Task: estimate the HISS result for O vacancy with added F near the amorphous Al$_2$O$_3$/amorphous InGaZnO$_4$ interface (0.4 Å into the a-Al$_2$O$_3$ from interface 2) (remark: one site in one model; includes a wider rearrangement of the stack; an unsure charge correction; a lower structure may be missing; not checked against measurements).
Answer: DFT reaction energy of passivation against F$_2$ molecules, E$_F$ at mid-gap in amorphous InGaZnO$_4$ (negative values exothermic) -2.99 eV and defect passivation energy using HF precursor, 1/2 H$_2$ released, mid-gap Fermi level of amorphous InGaZnO$_4$ (negative = energy released) 0.05 eV

Q: What does r2SCAN give for V_O with added F near the a-SiO$_2$/a-InGaZnO$_4$ interface (model 2) (2.1 Å into the a-InGaZnO$_4$ from interface 2) (remark: one site in one model; a lower structure may be missing; not checked against measurements)?
A: The DFT reaction energy of passivation against F$_2$ molecules, E$_F$ at mid-gap in amorphous InGaZnO$_4$ (negative values exothermic) is -3.00 eV and the defect passivation energy using HF precursor, 1/2 H$_2$ released, mid-gap Fermi level of amorphous InGaZnO$_4$ (negative = energy released) is -0.18 eV.

Task: estimate the HSE06 result for O vacancy with added F near the amorphous Al$_2$O$_3$/amorphous In$_3$GaZn$_2$O$_8$ interface (5.2 Å into the a-Al$_2$O$_3$ from interface 1) (remark: one site in one model; a nearby site is lower; a lower state of another sort isn't counted; a lower structure may be missing; not checked against measurements).
Answer: DFT reaction energy of passivation against F$_2$ molecules, E$_F$ at mid-gap in amorphous In$_3$GaZn$_2$O$_8$ (negative values exothermic) -3.64 eV and defect passivation energy using HF precursor, 1/2 H$_2$ released, mid-gap Fermi level of amorphous In$_3$GaZn$_2$O$_8$ (negative = energy released) -0.74 eV

Q: What does HSE06 give for an N dangling bond (back-bonded to two Si atoms) with added F near the Si$_4$O$_5$N$_2$/Si(001) interface (4.5 Å into the a-Si$_4$O$_5$N$_2$ from interface 2) (remark: one site in one model; the site was built around H, so may be tight; a lower structure may be missing; not checked against measurements)?
A: The ΔE$_{rxn}$ for passivation (ref. molecular F$_2$, E$_F$ at Si midgap, neg. = exothermic) is -1.16 eV and the energy of passivation by HF with elimination of 1/2 H$_2$ (E$_F$ midway between the Si VBM and CBM, negative if exothermic) is 1.75 eV.

Task: estimate the r2SCAN result for an O vacancy with added F near the interface of SiO2 on the polar faces of 4H-SiC (depth 0.9 Å in a-SiO$_2$ from interface 1, on Si-face 4H-SiC (0001)) (remark: one site in one model; not checked against measurements).
Answer: passivation reaction energy referenced to F$_2$ molecules, with the Fermi level at midgap of 4H-SiC (negative = exothermic) -4.31 eV and passivation reaction energy (negative if exothermic) from HF, releasing 1/2 H2 (Fermi level at mid-gap of 4H-SiC) -1.50 eV

Q: What does HISS give for an O vacancy with added F near the interface of amorphous HfO2 on amorphous InGa3Zn2O8 (2.5 Å into the amorphous InGa3Zn2O8 from interface 1) (remark: one site in one model; includes a wider rearrangement of the stack; a lower structure may be missing; not checked against measurements)?
A: The DFT reaction energy of passivation against F$_2$ molecules, E$_F$ at mid-gap in amorphous InGa$_3$Zn$_2$O$_8$ (negative values exothermic) is -3.10 eV and the defect passivation energy using HF precursor, 1/2 H$_2$ released, mid-gap Fermi level of amorphous InGa$_3$Zn$_2$O$_8$ (negative = energy released) is -0.06 eV.

Task: estimate the HSE06 result for a Ga dangling bond (backed by three As) with added F near the interface of Al2O3 on In0.5Ga0.5As(110) (d = 0.8 Å from interface 2 into In$_{0.5}$Ga$_{0.5}$As, lower In$_{0.5}$Ga$_{0.5}$As(110)/Al$_2$O$_3$ interface) (remark: one site in one model; the site was built around H, so may be tight; a lower structure may be missing; a nearby site is lower; a lower state of another sort isn't counted; not checked against measurements).
Answer: passivation reaction energy relative to F$_2$ molecules, with the Fermi level at In$_{0.5}$Ga$_{0.5}$As midgap (negative if exothermic) -3.52 eV and passivation reaction energy (negative if exothermic) from HF, releasing 1/2 H2 (Fermi level at mid-gap of In0.5Ga0.5As) -0.61 eV

Q: What does HSE06 give for O vacancy with added F near the amorphous Al$_2$O$_3$/amorphous InGaZn$_4$O$_7$ interface (0.2 Å into the a-InGaZn$_4$O$_7$ from interface 2) (remark: one site in one model; a lower structure may be missing; includes a wider rearrangement of the stack; not checked against measurements)?
A: The DFT reaction energy of passivation against F$_2$ molecules, E$_F$ at mid-gap in amorphous InGaZn$_4$O$_7$ (negative values exothermic) is -4.04 eV and the defect passivation energy using HF precursor, 1/2 H$_2$ released, mid-gap Fermi level of amorphous InGaZn$_4$O$_7$ (negative = energy released) is -1.13 eV.

Task: estimate the r2SCAN result for a Si dangling bond (backed by two O and one Si) with added F near the interface of SiO2 on Si(110) (1.4 Å into the a-SiO$_2$ from interface 1) (remark: one site in one model; the site was built around H, so may be tight; a lower structure may be missing; not checked against measurements).
Answer: ΔE$_{rxn}$ for passivation (ref. molecular F$_2$, E$_F$ at Si midgap, neg. = exothermic) -5.84 eV and energy of passivation by HF with elimination of 1/2 H$_2$ (E$_F$ midway between the Si VBM and CBM, negative if exothermic) -3.03 eV